First-principles data

Crystal; Case; Method; Remark; Hopping barrier to a neighbouring vacant Ti site [eV]
P at an Ti site in a-Ti35Al15N50; avg. over sites; PBEsol on r²SCAN geometries; "not checked against measurements; a learned potential made the glass; some hops don't start from their lowest state; sites were chosen for an easy hop of the host's atom"; 0.89